Calculated properties

crystal  symmetry  system  functional  ΔE vs. the undeformed cell [meV per atom]  average of the two in-plane principal stresses (tension taken as positive) [GPa]
half-Heusler TiPtSn  -  -1.5% biaxial strain in the (001) plane  DFT (PBEsol)  5.855  -3.151
Rb2MnSe2  Ibam  +1.2% biaxial strain in the (100) plane  PET-OMat-S (machine-learned potential)  0.993  0.381